At the r²SCAN+U level, Co₂LaO₈Sr₃ [Cm, No. 8] (remark: has imaginary modes; without LO-TO splitting) shows a top zone-centre optical mode of 604 cm^-1.